Calculated properties

Q: What does PET-OMAD, anharmonic (SCPH), static frequency at 300 K, on a structure that the potential relaxed and DFT didn't give for Cd2SbAs2Cl in C2/c (temperature: 300)?
A: The static SCPH frequency of the lowest zone-center optical mode at 300 K using an MLIP is 27 cm^-1.

Task: estimate the PET-OMAD, anharmonic (SCPH), static frequency at 300 K, on a structure that the potential relaxed and DFT didn't result for Ca2YSe3 in P-3m1 (temperature: 300).
Answer: static SCPH frequency of the lowest zone-center optical mode at 300 K using an MLIP 89 cm^-1